DFT results

Ca2MgPd2 (Immm) / r2SCAN meta-GGA / mean Bader effective charge Q_B of Ca 1.33 e / mean Bader effective charge Q_B of Mg 1.22 e / mean Bader effective charge Q_B of Pd -1.94 e